DFT (LDA) run on Sb2RuCoO6 [P4mm] (remark: doubtful) finished: mean atomic volume = 11 Å^3/atom